DFT results

PET-MAD-S 1.6 (machine-learned potential) gives Ca<sub>2</sub>Sb (I4/mmm, tetragonal) a bulk modulus of 40 GPa.

DFT-PBEsol gives δ′-Ti<sub>2</sub>N (ε<sub>biax</sub> = -3% in the (001) plane) an a-axis length of 3.983 Å, a c-axis length of 8.927 Å, a density ρ of 5.148 g/cm3, a mean nearest-neighbour distance of 1.999 Å, a shortest N–neighbor distance in the first coordination shell of 1.999 Å and a maximum distance from N to its first-shell neighbors of 2.052 Å. When unstrained Ti2N (P42/mnm) is measured, the density is 4.91 g/cm³ (X-ray density). When unstrained Ti2N (tetragonal ordered, I41/amd) is measured, a = 4.226, c = 8.452 Å (annealed at 800 K).

DFT (r2SCAN) gives CoMnY<sub>2</sub>O<sub>6</sub> (P-6m2, hexagonal) (ε<sub>biax</sub> = +1% in the (11-20) plane) (remark: not the ground state) an average DOS within approximately ±0.2 eV of the Fermi level of 0.313 states/eV per atom, a spin polarization P close to the Fermi level of -68.32 % and a maximum site-projected spin moment of 3.164 μB.

DFT-PBE predicts that Sr2TiSnO6 (P4/mmm) (remark: doubtful: it includes the strain energy of another functional's geometry) has a ΔH<sub>f</sub> of -2.58 eV/atom.